| Formula | Space group | Theory | Result |
|---|---|---|---|
| C26H19N3O6 | C2 | r²SCAN+rVV10 | CBM effective mass 5.80 m_e |
| AlEuNaH6 | F-43m, #216 | HSE06 | calculated E_gap 2.01 eV |
| Pd2SrS3 | P41212, #92 | r²SCAN shifted to the HSE06 gap | static index of refraction (electronic only) 2.75; high-frequency dielectric constant 7.55; real part of the complex refractive index at 589 nm 3.23; long-wavelength refractive-index anisotropy 0.410; birefringence at a wavelength of 589 nm 0.841; photon energy hν at the 1 per micron onset of direct absorption 2.27 eV |
| IrSbTe | P213, #198 | r²SCAN shifted to the HSE06 gap | static index of refraction (electronic only) 4.05; high-frequency dielectric constant 16.4; real part of the complex refractive index at 589 nm 5.02; photon energy hν at the 1 per micron onset of direct absorption 1.63 eV; calculated blueshift of the absorption onset from the bandgap 0.37 eV; photon energy hν at the 10 per micron onset of direct absorption 2.00 eV |